Simulation summary

crystal  space group  system  functional  remark  result  measured
Cd7P10  Fdd2  -  a search for surface states (r2SCAN)  -  computed reach of empty surface states into the gap 0.04 eV; computed reach of filled surface states into the gap 0.00 eV; computed part of the gap that surface states fill 0.04 eV  -
lithium chromium titanium oxide (LiCrTiO4)  Imma  -  r2SCAN  -  magnetic moment 0.00 μB/atom  -
ScZr2Bi intermetallic  Cmcm  -  r2SCAN+rVV10  -  elongation of the equilibrium shape 1; flatness of the equilibrium shape 1.505; share of the equilibrium shape on its main form of face 38 %; mean surface energy of the equilibrium shape 1.30 J/m²; formation energy of a 5 nm particle -0.207 eV per atom; sphericity of the equilibrium shape 0.90  -
lutetium bismuth oxide (LuBiO2)  R-3m  (01-15) slab  r2SCAN  -  work function 3.22 eV  -
Zr3GeO8  I-42m  -  DD-RSH-CAM with spin-orbit coupling  -  computed band gap 6.74 eV  -
Sr2ZrSn(BO3)4  R-3  (01-18) slab  r2SCAN  -  surface energy 0.85 J/m2  -
indium tungsten oxide (InWO4)  P-1  -  r2SCAN  -  formation energy -2.04 eV/atom  -
titanium tin carbide (Ti4SnC3)  P63/mmc  -  r2SCAN+rVV10  -  magnetic moment 0.00 μB/atom  -
zinc beryllium telluride (ZnBe2Te3)  Cc  -  HSE06  -  computed band gap 2.75 eV  -
HfV2O7  Pa-3  (100) surface  r2SCAN  on (100), C next to Hf, H to O  barrier to splitting gaseous CH4 in r2SCAN 1.3 eV; transition-state energy for splitting CH4 in r2SCAN 1.30 eV  -
Ba2ZnAs2  Ibam  -  r2SCAN  another defect is cheaper  energy of the cheapest swap of two unlike atoms 3.33 eV  -
BeCdGe2P4  I-4  -  r2SCANh  -  computed least direct gap 2.07 eV; computed band gap with spin-orbit coupling 1.74 eV; density 4.10 g/cm³; energy above competing phases 45 meV/atom  -
β-LiErO2  -  -  r2SCAN  -  binding energy of a hydrogen-like donor 56.05 meV; orbital radius of a hydrogen-like donor 10.1 Å; static permittivity that screens a point charge 12.8  -
rhombohedral Bi  R-3m  -  r2SCAN+rVV10  -  density 9.77 g/cm³; cohesive energy 2.55 eV/atom; states at Fermi level 0.075 per eV per atom  density 9.8 g/cm³ (A7, 293 K), cohesive energy 209.2 kJ/mol (atomization enthalpy at 298 K)
sodium magnesium chromium fluoride (Na2MgCrF7)  Imma  -  r2SCAN+U  -  formation energy -3.29 eV/atom  -
Y6CN2  C2/m  -  r2SCAN+rVV10  -  formation energy -1.01 eV/atom  -
Cu2GaAlSe2S2  C2  -  r2SCAN+rVV10  -  formation energy -0.74 eV/atom  -
gold indium silicide (Au5InSi)  P4/mmm  -  r2SCAN  -  magnetic moment 0.00 μB/atom  -
Zr2BN  Cmcm  interstitial S atom (S_i)  r2SCAN  with the framework broken  binding energy of one added S atom -1.60 eV  -
InTeS2  R-3m  (01-15) slab  r2SCAN+rVV10  -  work function 5.10 eV  -
uranium osmium silicide (UOs2Si2)  I4/mmm  -  PBEsol  -  density 13.91 g/cm³; energy above competing phases 54 meV/atom; states at Fermi level 0.85 per eV per atom  -
Ti4Ta2Nb5 intermetallic  P-1  (03-1) slab  r2SCAN  -  work function 4.45 eV  -
Hg4BeSe5  I-4  interstitial Al  r2SCAN+rVV10  with one Hg atom pushed out of its site, may include the filling of a band, with the framework broken  binding energy of one added Al atom -0.55 eV  -
Mo31O45(SeO3)  R3  -  r2SCAN+U  -  density 6.56 g/cm³; energy above competing phases 60 meV/atom  -
Mn2As3O6Cl  P2/c  -  r2SCAN+U+rVV10  -  bulk modulus 31 GPa  -
NaPd3InSn  P3m1  -  r2SCAN  -  magnetic moment 0.00 μB/atom  -
Cd2AuGaSe2S2  Cm  -  r2SCAN+rVV10  -  density 6.17 g/cm³; energy above competing phases 146 meV/atom; cohesive energy 3.14 eV/atom  -
La3CuGeSe7  P63  -  r2SCAN+rVV10  -  density 6.00 g/cm³; energy above competing phases -48 meV/atom; cohesive energy 4.96 eV/atom  -
GaGeO3  P-31m  -  evGW0 from r2SCAN  -  least direct gap by evGW0 5.09 eV  -
ZnBeGe2N4  Pc  -  HSE06  -  computed least direct gap 4.02 eV  -
ordered Ge0.125Si0.875  P-43m  start: r²SCAN  GW (G₀W₀@r2SCAN)  -  computed band gap 1.12 eV  -
mercury cadmium zinc sulfide (Hg2CdZnS4)  I-42m  -  HSE06 with spin-orbit coupling where it matters, averaged at 300 K, over all directions  -  mean hole mass in HSE06 0.76 mₑ  -